Calculated properties

formula; space group; theory; result
C7H9N; Fdd2, #43; r2SCAN+rVV10 shifted to the HSE06 gap; "index of refraction for a-polarized light (589 nm) 1.53; n (E ∥ b, λ = 589 nm) 1.83; refractive index at 589 nm for light polarized along c 1.81"
As4Si3; P-43m, #215; DFT (r2SCAN); V/N 21.6 A^3/atom
AcK2O12Pu3; C2/m, #12; r2SCAN+U; "n(K 3p) per atom summed over filled states 6.0; DOS-weighted average of E − E_VBM over occupied K 3p states -12.59 eV; n(Ac 6d) per atom summed over filled states 0.9; DOS-weighted average of E − E_VBM over occupied Ac 6d states -3.34 eV; n(Ac 5f) per atom summed over filled states 0.4; DOS-weighted average of E − E_VBM over occupied Ac 5f states -2.45 eV"
CoHfRhSc; F-43m, #216; DFT (r2SCAN); "shear elastic modulus 73.6 GPa; elastic modulus (E) 190 GPa; Poisson's coefficient ν 0.29; D_calc 9.73 g/cm3; bulk modulus 149 GPa; universal anisotropy index A^U 0.02"
Cl6Na2V; P21/c, #14; r2SCAN+U; magnetisation μ_0M 0.055 T
MgZn4Zr; P6/mmm, #191; DFT (r2SCAN); "elastic constant C11 195 GPa; elastic constant C12 44.7 GPa; elastic constant C13 30.3 GPa; elastic constant C33 132 GPa; elastic constant C44 32.7 GPa"
Ac2AgIrO8; P-1; DFT (r2SCAN); ΔE_f -1.82 eV/atom
BiCaF2Sr; I4mm, #107; DFT (r2SCAN); "Drude plasma energy ħΩ_p 4.61 eV; Fermi velocity v_F (rms) 11.7 ×10⁵ m/s; resistivity–mean free path product (ρλ) 27.1 ×10⁻¹⁶ Ω m²; lowest plasma frequency ω_p 0.12 eV; ħω_p (max) 5.64 eV; resistivity × MFP along the best axis 18.1 ×10⁻¹⁶ Ω m²"